DFT results

## •As≡Ga2Al dangling bond with an added Cl, near the Al2O3/GaAs(001) interface with As termination, in the GaAs layer, 1.0 Å from its lower arsenic-terminated (001) boundary with Al2O3 (interface 2)
HISS results
remark: one site in one model; shallow levels aren't counted; a lower structure may be missing; the passivant also bonds to other atoms
stable charge state across the GaAs band gap: 0.00 e

## gas-phase ligand exchange between GeH4 and BCl3 to form GeH3Cl and BHCl2
ωB97X-D3(BJ) results
length of the reacting Ge–H bond in the first reactant: 1.53 Å
first-reactant Mayer bond order for the Ge–H bond that undergoes reaction: 0.96
Hirshfeld atomic charge on germanium in reactant 1: 0.24 e
internuclear distance of the reacting B–Cl bond in the second reactant: 1.74 Å
Mayer bond order of the reacting B-Cl bond in the second reactant: 1.33
net atomic charge of B in the second reactant from Hirshfeld analysis: 0.16 e

## Si-rich a-SiN:H with 13 at.% H (Si52N56H16 model), reaction Si-Si + NH3 → Si-NH2 + H-Si of one molecule with one Si-Si bond, one bond of length 2.37 Å picked for a low product, attacked Si linked to 3 N and 1 Si, leaving Si linked to 3 N and 1 Si making 98°, 98° and 117° with the bond
rev-vdW-DF2 on r2SCAN+rVV10 geometries results
remark: barely checked against measurements; the glass is a bond-switching model; other bonds change too; probably about 0.2 eV too low, to judge by coupled cluster on molecules
transition state energy ETS (referenced to the free gas and pristine glass): 3.07 eV

## rhombohedral LaAlO3, O vacancy defect next to Mg substituting for Al, ground-state configuration in each charge state
r2SCAN results
remark: rough, as the host's stress is far from linear; the supercell may bias an open shell's anisotropy; not checked against measurements
slope of the defect formation energy versus biaxial strain in the (001) plane (tensile positive) for charge state 0: -93 meV/%
strain sensitivity of the defect formation energy under [100] uniaxial tensile stress, signed minimum over orientations (q = 0): -51 meV/%
maximum ∂E_form/∂ε over orientations, uniaxial tension along [100] with lateral relaxation, charge state 0: 1 meV/%

## Pbcn-phase HfO2 with Ba and Nb substituting 3.12% and 6.25% of the cations, respectively, fully relaxed, single Hf29Nb2BaO64 SQS
r2SCAN+rVV10 results
remark: not checked against measurements
pseudocubic short-axis length: 4.921 Å
intermediate pseudocubic lattice constant: 5.204 Å
largest pseudocubic lattice parameter: 5.704 Å

## zinc-blende InAs (F-43m), Mo on In's site, charge +1, 2 unpaired electrons, no free-carrier scattering, 1e20 defects/cm³
HSE06 (partly with r2SCAN force constants) + T-matrix and Boltzmann transport results
remark: the same calculation in r2SCAN missed its lab check on dopants that give free carriers; the defect's scattering is probably a little low; leaves out scattering by the defect's spin or reorientation
average phonon-defect relaxation rate 1/τ at 0.5 THz, force-constant change only: 0.030 ns⁻¹
average phonon-defect relaxation rate 1/τ at 1 THz, force-constant change only: 1.1 ns⁻¹
average phonon-defect relaxation rate 1/τ at 1.5 THz, force-constant change only: 13 ns⁻¹
average phonon-defect relaxation rate 1/τ at 2 THz, force-constant change only: 40 ns⁻¹

## Ge(111), with one F on each top Ge atom, etch step (*Ge)2GeF2 + Br2(g) → (*Ge)GeBrF2 + *GeBr (Br2 breaking the Ge-Ge back bond; once the site has reacted with 1 F2), 1.25 nm² cell
RPBE//r2SCAN+rVV10 results
remark: not checked against measurements; an adsorbed atom starts beneath the surface; other bonds change too
lowest reaction energy found among the sites, separated reactants to product: -0.07 eV

## monoclinic Ga2O3, Li substituting for Ga next to F substituting for O, charge 0, spin 1/2, on the Ga site with 4 O at a mean 1.84 Å and the O site with 3 Ga at a mean 1.91 Å, about C1 symmetry, nucleus: O with 2 Ga at 1.89 to 2.02 Å and 1 Li at 1.95 Å, with the most spin
r2SCAN on HSE06 geometries results
remark: in a test radical the isotropic part was over 25% off the all-electron value
¹⁷O A_iso: -102 MHz
anisotropic ¹⁷O hyperfine coupling constant b (A∥ = a + 2b): -117 MHz

## SF4(ads) on bare monoclinic-phase ZrO2(-111), associative (non-dissociative) adsorption at 0.75 nm⁻²
r2SCAN+rVV10 results
remark: at best metastable, as a reacted form is lower in r2SCAN+rVV10
slab deformation energy: 0.34 eV
deformation energy of the adsorbate: 0.57 eV
interaction energy of the deformed adsorbate and surface: -1.84 eV
change in nonlocal dispersion energy on adsorption: -0.32 eV
change in zero-point vibrational energy on adsorption: 0.02 eV
highest adsorbate harmonic frequency: 780 cm-1

## Ga-Zn-O in the amorphous phase (Ga:Zn at. ratio 1:2), O atom (neighbours Zn at 1.84 Å (which has 3 O), Zn at 1.98 Å (4 O), Zn at 2.00 Å (4 O), Zn at 2.02 Å (4 O); 3.3 Å from the defect) at an O vacancy (charge +2; the missing O was bonded to 4 Zn; nearest metals Zn at 2.4 Å, Zn at 2.5 Å, Zn at 2.7 Å, Zn at 2.8 Å and Zn at 3.2 Å), smeared by 1 eV, energy axis anchored to the peak position measured for ZnO
r2SCAN with half a core hole results
remark: such values missed their lab check; a learned potential made the glass
E_onset (O K-edge, σ = 0.25 Mb): 531.79 eV
centroid energy of the O K-edge absorption spectrum between 528 and 548 eV: 539.07 eV
X-ray absorption peak energy Ep (O K edge, 1st of 3 peaks): 533.5 eV
absorption peak position E_peak at the O K edge (peak 2 of 3): 536.2 eV
energy position of peak 3 of 3 in the O K-edge absorption spectrum: 545.6 eV

## the reaction cyclo[CH2CH2CH2CH2CHCH]* → cyclo[CH2CH2CH2CHCHCH]* + H* on Si/Ti-terminated Ti5Si3(0001)
r2SCAN+rVV10//rev-vdW-DF2 results
remark: the same calculation in rev-vdW-DF2 missed its lab check; run without spin, with rev-vdW-DF2's change with spin added; the program warned about an electronic state
forward barrier Ea,fwd, referenced to the adsorbed reactant: 0.64 eV
energy of the activated complex relative to the reactant in the gas phase: -1.34 eV

## F/a-Al2O3 at 7.2 F atoms nm⁻², surface F atom (bonded to 2 Al; 0.1 Å above the adsorbate-free surface's top heavy atom) beside reacted CF2 (split into CF (on Al and O) and F (on Al)), 0.90 nm⁻² coverage
HSE06 ΔSCF on r2SCAN+rVV10 geometries results
remark: its lab check passed, but had no case like this; one small patch, and a learned potential made the glass; the surface is metastable, as it has a lower form; other products may be lower
F 1s BE (vs. E_vac of the adsorbate-free surface, one-point calibration to experiment): 692.92 eV